| crystal | system | method | remark | E$_{seg}$ relative to a substitutional site in bulk Rh (negative if bound) [eV] |
|---|---|---|---|---|
| F at the Σ5 (001) twist grain boundary in fcc Rh | substituting for Rh 0.5 Å from the boundary plane, one solute atom per 0.72 nm² | r2SCAN meta-GGA | this method missed its lab check | -1.37 |